At the rVV10 level, an atomically thin sheet of Ga2Mg2S5 (two stacked monolayers, same orientation, sulfur above deeper-lying sulfur) shows a bilayer binding energy of 0.323 J/m2. At the r²SCAN+rVV10+SOC level, an atomically thin sheet of PbAt2 (two stacked monolayers, same orientation, astatine above deeper-lying astatine) shows a bilayer binding energy of 0.220 J/m2. At the rev-vdW-DF2 level, an atomically thin sheet of Sb2SSe2 (2L, parallel orientation, Se eclipsing Se) shows a bilayer binding energy of 0.199 J/m2.